DFT-r2SCAN run on Zr2Al2TeSe (#99), +2% biaxial strain in the (110) plane (remark: doubtful) finished: optical constant n at 589 nm = 2.664
SCAN run on gold germanide (Au3Ge) (#59) (remark: doubtful) finished: optical constant n at 589 nm = 2.872
DFT-r2SCAN run on In2B3N3P2 (#119) (remark: doubtful) finished: optical constant n at 589 nm = 1.931, optical extinction coefficient at a wavelength of 589 nm = 3.235
DFT-r2SCAN run on Sr2MnNbO6 (Fm-3m), started as I4/mmm (remark: doubtful: the cell's symmetry or starting geometry may have kept it from a lower structure) finished: optical constant n at 589 nm = 1.838
SCAN run on Ga4SbBi3 (P-43m) (remark: doubtful) finished: optical constant n at 589 nm = 3.422
DFT-r2SCAN run on SnTl2SeTe (#11), on the lattice of K2SnSeTe finished: optical constant n at 589 nm = 3.913, optical extinction coefficient at a wavelength of 589 nm = 1.195, optical constant n at 193 nm = 0.853, optical extinction coefficient at a wavelength of 193 nm = 1.586
DFT-r2SCAN run on intermetallic Ta2TiWCo8 (#115), at 8 GPa finished: optical constant n at 589 nm = 3.240, optical constant n at 193 nm = 1.325
DFT-r2SCAN run on MnFe4Pd4Ni (P4mm) (remark: doubtful) finished: optical constant n at 589 nm = 2.767
DFT-PBEsol run on intermetallic Au6Al (#148), at 15 GPa (remark: doubtful) finished: optical constant n at 589 nm = 0.854
DFT-r2SCAN run on intermetallic Hf2VPb (#123) (remark: doubtful: two programs disagree under PBEsol) finished: optical constant n at 589 nm = 3.202, optical extinction coefficient at a wavelength of 589 nm = 2.588
DFT-r2SCAN run on intermetallic TiIr (#51) (remark: doubtful: two programs disagree under PBEsol) finished: optical constant n at 589 nm = 4.338, optical extinction coefficient at a wavelength of 589 nm = 3.417, optical extinction coefficient at a wavelength of 193 nm = 2.719
DFT-r2SCAN run on potassium silver chloride (KAgCl3) (#15) finished: optical constant n at 589 nm = 1.367, optical extinction coefficient at a wavelength of 589 nm = 0.657, optical constant n at 193 nm = 1.882, optical extinction coefficient at a wavelength of 193 nm = 0.222
DFT-HSE06 run on Ag6Si2O7 (P2/c) finished: optical constant n at 589 nm = 2.336, optical constant n at 193 nm = 2.016, optical extinction coefficient at a wavelength of 193 nm = 0.784
MS1 run on InMn2Rh3 (P4/mmm) (remark: doubtful) finished: optical constant n at 589 nm = 2.653
DFT-PBEsol run on intermetallic Pt3AgIn2 (#123) (remark: doubtful: two programs disagree under PBEsol) finished: optical constant n at 589 nm = 2.811
DFT-PBEsol run on Mg2AgO6Br (R3) (remark: doubtful: two programs disagree under PBEsol) finished: optical constant n at 589 nm = 2.714
DFT-PBEsol run on yttrium copper oxide (YCuO3) (#167) finished: optical constant n at 589 nm = 1.936, optical constant n at 193 nm = 2.703, optical extinction coefficient at a wavelength of 193 nm = 0.934
DFT-PBEsol run on intermetallic CuNiAgIn (#25) (remark: doubtful) finished: optical constant n at 589 nm = 2.269
MS0 run on intermetallic Sr2InAg4Ga3 (#115) finished: optical constant n at 589 nm = 1.304, optical constant n at 193 nm = 0.995, optical extinction coefficient at a wavelength of 193 nm = 1.607
DFT-r2SCAN run on VSn2In3Ca3O14 (#150) (remark: doubtful: two programs disagree under PBEsol) finished: optical constant n at 589 nm = 2.479
HSE06+BSE run on zinc scandium tin oxide (ZnSc2SnO6) (#146), on the lattice of ZnIn2SnO6 (remark: doubtful: differences from other cells or methods may come from unequal k-meshes, smearings or other settings) finished: optical constant n at 589 nm = 2.134
DFT-PBEsol run on intermetallic MgPdAu6 (#139), -2.4% biaxial strain in the (001) plane (remark: doubtful: two programs disagree under PBEsol) finished: optical constant n at 589 nm = 1.804, optical constant n at 193 nm = 1.518
rMS-RPBEl run on Pb3HgTe4 (P4/mmm), at 2 GPa (remark: doubtful) finished: optical constant n at 589 nm = 4.298, optical extinction coefficient at a wavelength of 589 nm = 4.665
DFT-PBEsol run on mercuric oxide (HgO) (#216) (remark: doubtful) finished: optical constant n at 589 nm = 2.368, optical extinction coefficient at a wavelength of 589 nm = 1.036, optical constant n at 193 nm = 1.974 [measured: HgO (yellow, Pnma): refractive index 2.37]